DFT (r2SCAN) run on Hf3ZrN3 (space group R3m) (remark: doubtful: the average over energy may be far from the value at the Fermi level itself, and can even change the other way) finished: density of states within about 0.2 eV of the Fermi level = 0.570 states/eV per atom
hybrid DFT (HSE06) run on PbCd2ZnSe4 (space group Cm), Cu substituting for Zn, 1 in 4 (remark: doubtful: the run may have ended in a false, metastable or unconverged electronic or spin state) finished: computed gap between filled and empty levels = 0.000 eV
HSE12 run on hexagonal Mg3Sc3Pd2Au (space group No. 189) finished: computed band gap = 0.00 eV
DFT (r2SCAN) run on CaYO2Cl (space group C2/m), (010) surface, 7.9 Å film finished: electron affinity = 1.26 eV
hybrid DFT (HSE06) run on tetragonal Zr5TaZn4(110) (space group No. 123), film 7.1 angstroms in thickness finished: density of states within about 0.2 eV of the Fermi level = 0.833 states/eV per atom
DFT (PBEsol) run on AgInSe2 (space group R-3m), Pt substituting for Ag, 1 in 7 finished: lattice constant a = 3.951 Å, lattice constant c = 19.19 Å, mean distance from the doped site to its 6 nearest neighbours = 2.579 Å, change in volume per atom = -0.227 %
hybrid DFT (HSE06) run on tetragonal MgIn2Se4 (space group No. 111), neutral interstitial O (O(i)), calculated in a cell of 28 atoms finished: computed widest gap near the Fermi level = 1.987 eV, computed gap between filled and empty levels = 1.987 eV
hybrid DFT (HSE06) run on monoclinic LaPd2Sn2(110) (space group No. 12), film 13.0 angstroms in thickness finished: computed band gap = 0.00 eV
DFT (r2SCAN) run on trigonal Sc3Pt3CuGe2 (space group No. 157), Zr replacing Sc (ZrSc), 1 of 9 replaced finished: density of states within about 0.4 eV of the Fermi level = 0.502 states/eV per atom
DFT-LDA run on monoclinic PbMn2Br6 (space group No. 12), two-dimensional (2D) nanosheet, 1-layer finished: cleavage energy = 0.13 J/m2
GW (G0W0 from r²SCAN) run on orthorhombic Ca2MgSe3 (space group No. 71) finished: computed widest gap near the Fermi level = 3.845 eV, computed gap between filled and empty levels = 3.845 eV
optB88-vdW run on tetragonal SrMg4Y3 (space group No. 123), Cd replacing Mg (CdMg), 1 of 16 replaced finished: density of states within about 0.4 eV of the Fermi level = 1.017 states/eV per atom